Simulation summary

Q: What does r²SCAN+rVV10 give for FrK2H3 (space group No. 164)?
A: The electrons per atom (filled shells, K 3p) is 6.0, the band centre from the valence band top (filled shells, K 3p) is -13.22 eV, the electrons per atom (filled shells, H 1s) is 1.6 and the band centre from the valence band top (filled shells, H 1s) is -0.67 eV.

Task: estimate the r²SCAN result for Ba2IrPtGe (space group P4/nmm).
Answer: electrons per atom (filled shells, Ge 4s) 1.6, band centre from the Fermi level (filled shells, Ge 4s) -9.07 eV, electrons per atom (filled shells, Ge 4p) 3.2 and band centre from the Fermi level (filled shells, Ge 4p) -3.45 eV

Task: estimate the r²SCAN+rVV10 result for Rb2PbBr3Cl (space group No. 71).
Answer: electrons per atom (filled shells, Rb 4p) 6.0, band centre from the valence band top (filled shells, Rb 4p) -10.65 eV, electrons per atom (filled shells, Pb 6s) 1.9, band centre from the valence band top (filled shells, Pb 6s) -6.70 eV, electrons per atom (filled shells, Pb 6p) 1.4 and electrons per atom (filled shells, Br 4p) 5.6

Q: What does r²SCAN+U give for Li2PbNpCl8 (space group No. 2)?
A: The electrons per atom (filled shells, Cl 3p) is 5.4 and the band centre from the valence band top (filled shells, Cl 3p) is -1.85 eV.

Q: What does r²SCAN give for CrPd12Cu3 (space group No. 123)?
A: The electrons per atom (filled shells, Cr 3d) is 4.8, the band centre from the Fermi level (filled shells, Cr 3d) is -1.82 eV, the electrons per atom (filled shells, Pd 4d) is 9.3, the band centre from the Fermi level (filled shells, Pd 4d) is -2.70 eV, the electrons per atom (filled shells, Cu 3d) is 9.8 and the band centre from the Fermi level (filled shells, Cu 3d) is -2.02 eV.

Task: estimate the r²SCAN+rVV10 result for C8H18BrNO2SZn (space group No. 2).
Answer: electrons per atom (filled shells, N 2p) 3.4, band centre from the valence band top (filled shells, N 2p) -4.97 eV, electrons per atom (filled shells, H 1s) 0.7, band centre from the valence band top (filled shells, H 1s) -5.19 eV, electrons per atom (filled shells, Zn 3d) 10 and band centre from the valence band top (filled shells, Zn 3d) -4.81 eV

Task: estimate the r²SCAN result for Ba3MgTe2O9 (space group No. 164).
Answer: electrons per atom (filled shells, O 2p) 5.1 and band centre from the Fermi level (filled shells, O 2p) -4.45 eV

Task: estimate the r²SCAN+rVV10 result for C17H14F3N3O2S (space group P-1).
Answer: electrons per atom (filled shells, N 2p) 3.6, band centre from the valence band top (filled shells, N 2p) -5.07 eV, electrons per atom (filled shells, S 3p) 1.6, band centre from the valence band top (filled shells, S 3p) -7.53 eV, electrons per atom (filled shells, F 2p) 5.2 and band centre from the valence band top (filled shells, F 2p) -6.29 eV

Q: What does r²SCAN give for ScNiRhGe3 (space group No. 139)?
A: The electrons per atom (filled shells, Ge 4s) is 1.4, the band centre from the Fermi level (filled shells, Ge 4s) is -9.24 eV, the electrons per atom (filled shells, Ge 4p) is 2.9 and the band centre from the Fermi level (filled shells, Ge 4p) is -3.84 eV.

Task: estimate the r²SCAN result for Zr6C3ON2 (space group No. 12).
Answer: electrons per atom (filled shells, N 2p) 4.2 and band centre from the Fermi level (filled shells, N 2p) -4.85 eV

Task: estimate the r²SCAN result for ye'elimite (Ca4Al6O12(SO4)) (space group I-43m).
Answer: electrons per atom (filled shells, Al 3p) 0.7, band centre from the valence band top (filled shells, Al 3p) -2.45 eV, electrons per atom (filled shells, S 3p) 1.2, band centre from the valence band top (filled shells, S 3p) -6.26 eV, electrons per atom (filled shells, O 2p) 5.2 and band centre from the valence band top (filled shells, O 2p) -1.78 eV

Q: What does r²SCAN give for YAu2Zn (space group Pnma)?
A: The electrons per atom (filled shells, Y 4d) is 2.3, the band centre from the Fermi level (filled shells, Y 4d) is -2.85 eV, the electrons per atom (filled shells, Au 5d) is 9.7, the band centre from the Fermi level (filled shells, Au 5d) is -5.02 eV, the electrons per atom (filled shells, Zn 3d) is 10 and the band centre from the Fermi level (filled shells, Zn 3d) is -7.57 eV.

Task: estimate the r²SCAN result for Co5Sn7 (space group No. 107).
Answer: electrons per atom (filled shells, Co 3d) 8.0, band centre from the Fermi level (filled shells, Co 3d) -1.69 eV, electrons per atom (filled shells, Sn 5s) 1.4, band centre from the Fermi level (filled shells, Sn 5s) -7.65 eV, electrons per atom (filled shells, Sn 5p) 2.7 and band centre from the Fermi level (filled shells, Sn 5p) -3.80 eV

Q: What does r²SCAN give for La3Pt5Si (space group Imma)?
A: The electrons per atom (filled shells, Si 3p) is 2.8 and the band centre from the Fermi level (filled shells, Si 3p) is -4.32 eV.

Q: What does r²SCAN+rVV10 give for Sr5Sn2Te2 (space group No. 64)?
A: The electrons per atom (filled shells, Sn 5s) is 1.6, the band centre from the valence band top (filled shells, Sn 5s) is -6.54 eV, the electrons per atom (filled shells, Sn 5p) is 4.1, the band centre from the valence band top (filled shells, Sn 5p) is -1.03 eV, the electrons per atom (filled shells, Te 5s) is 1.8 and the band centre from the valence band top (filled shells, Te 5s) is -11.30 eV.

Task: estimate the r²SCAN result for Ni4Sn3Sb9 (space group No. 8).
Answer: electrons per atom (filled shells, Ni 3d) 8.9, band centre from the Fermi level (filled shells, Ni 3d) -2.60 eV, electrons per atom (filled shells, Sn 5s) 1.6, band centre from the Fermi level (filled shells, Sn 5s) -7.09 eV, electrons per atom (filled shells, Sn 5p) 2.6 and band centre from the Fermi level (filled shells, Sn 5p) -2.99 eV